Hg₂AcO (space group No. 129) by r2SCAN => formation energy -1.72 eV per atom
corundum-type In₂O₃ by PBEsol, with HSE06's band energies => product of the hole mobility and the 3/2 power of the relative DOS effective mass 240 cm²/Vs, basal-plane hole mobility (tetragonal, trigonal or hexagonal crystal) 3 cm²/Vs
rock-salt NbC (space group Fm-3m) by r²SCAN+rVV10 => formation energy -0.67 eV per atom; vs experimental value: formation enthalpy -33.7 kcal/mol (cubic face-centered)
AlHf₄C₃ (space group No. 194) by r²SCAN, from the Fermi surface => direction-averaged plasma frequency 3.37 eV
ThNd₃N₄ (space group No. 65) by r2SCAN => rigidity modulus 99 GPa, E 245 GPa
GaCd₂AgSe₂S₂ (space group No. 8) by AMSET without the carriers' screening of phonons (r²SCAN's bands fitted to HSE06's, with spin-orbit coupling) => hole mobility at 600 K (AMSET) 10 cm²/Vs, (S²σ)_max for hole doping (AMSET, T = 600 K) 4.2 μW/(cm K²), AMSET thermopower at 600 K for 10¹⁹ cm⁻³ hole doping 373 μV K⁻¹, peak p-type ZT at 600 K with an assumed lattice thermal conductivity 0.22, hole mobility μh at 600 K along the second-highest-mobility axis (AMSET) 4 cm²/Vs, Fröhlich scattering rate for holes in the pristine material at 600 K 219.5 per ps
VSrSe₃ (space group No. 4), (110) surface plane by r2SCAN (remark: perhaps lowered by a distortion) => E_surf 0.29 J/m^2
CuEr₃GeS₇ (space group No. 173) by HSE06 (remark: 4f levels left out) => computed direct gap Eg^dir 2.79 eV, computed Eg^SOC 2.78 eV
IrNiSr₂O₆ (space group No. 87) by r2SCAN => maximum local magnetic moment 1.70 μB, saturation magnetisation μ_0M_s 0.00 T, energy gain of the FM state over the most stable alternative spin configuration -9 meV per magnetic atom
Y₂CS (space group No. 166) by r²SCANh => computed bandgap energy 0.57 eV
Sc₃AsTe₃ (space group No. 11), (100) surface plane by r2SCAN => vacuum work function 5.22 eV
KYSe₂O₆ (space group No. 62) by HSE06 => computed bandgap energy 5.71 eV
Fe5Ir7 (space group Cmmm) by r2SCAN => atomic volume 13.4 Å^3/atom
AlHf₃N (space group No. 63) by r2SCAN => formation energy -1.07 eV per atom
Zr4ZnSi (space group P4/mcc) by r2SCAN => formation energy -0.50 eV per atom
Ti₄MgN₅ (space group No. 71) by phonons alone in r²SCAN, at 300 K => r2SCAN electron mean free path at 300 K, including any spin-orbit correction 3.8 nm, resistivity due to electron-phonon scattering at 300 K 33.75 μΩ cm